DFT results

crystal	case	method	result
the transition state of the gas-phase ligand exchange WO2Cl2 + Ga(CH3)3 → WO2(CH3)Cl + Ga(CH3)2Cl	singlet path	ωB97X-D3(BJ)	W-Cl distance (breaking bond) 2.31 Å; W-Cl Mayer bond order (breaking bond) 1.03; Ga-C distance (breaking bond) 2.57 Å; Ga-C Mayer bond order (breaking bond) 0.18; W-C distance (forming bond) 2.25 Å; W-C Mayer bond order (forming bond) 0.89
the product complex of the gas-phase ligand exchange WH3Cl2 + AlH3 → WH4Cl + AlH2Cl	doublet	ωB97X-D3(BJ)	W-Cl distance (bond that the reaction breaks) 4.13 Å; W-Cl Mayer bond order (bond that the reaction breaks) 0.02; Al-H distance (bond that the reaction breaks) 1.81 Å; Al-H Mayer bond order (bond that the reaction breaks) 0.35; W-H distance (bond that the reaction forms) 1.76 Å; W-H Mayer bond order (bond that the reaction forms) 0.64
bimolecular gas-phase exchange WHCl4 + AlH3 → WH2Cl3 + AlH2Cl	-	ωB97X-D3(BJ)	W-Cl distance (reacting bond in the first reactant) 2.25 Å; W-Cl Mayer bond order (reacting bond in the first reactant) 1.18; Hirshfeld charge on the W in the first reactant 0.49 e; Al-H distance (reacting bond in the second reactant) 1.59 Å; Al-H Mayer bond order (reacting bond in the second reactant) 0.95; Hirshfeld charge on the Al in the second reactant 0.49 e
gas-phase reaction WOClI3 + HI → WOI4 + HCl	-	ωB97X-D3(BJ)	W-Cl distance (reacting bond in the first reactant) 2.28 Å; W-Cl Mayer bond order (reacting bond in the first reactant) 1.09; Hirshfeld charge on the W in the first reactant 0.53 e; H-I distance (reacting bond in the second reactant) 1.61 Å; H-I Mayer bond order (reacting bond in the second reactant) 0.99
the gas-phase ligand exchange WOCl4 + In(CH3)3 → WO(CH3)Cl3 + In(CH3)2Cl	-	ωB97X-D3(BJ)	W-Cl distance (reacting bond in the first reactant) 2.28 Å; W-Cl Mayer bond order (reacting bond in the first reactant) 1.10; Hirshfeld charge on the W in the first reactant 0.69 e; In-C distance (reacting bond in the second reactant) 2.15 Å; In-C Mayer bond order (reacting bond in the second reactant) 1.03; Hirshfeld charge on the In in the second reactant 0.60 e
the reactant complex of the gas-phase ligand exchange WH2Cl4 + AlH3 → WH3Cl3 + AlH2Cl	singlet	ωB97X-D3(BJ)	W-Cl distance (bond that the reaction breaks) 2.29 Å; W-Cl Mayer bond order (bond that the reaction breaks) 1.17; Al-H distance (bond that the reaction breaks) 1.76 Å; Al-H Mayer bond order (bond that the reaction breaks) 0.31; W-H distance (bond that the reaction forms) 1.76 Å; W-H Mayer bond order (bond that the reaction forms) 0.59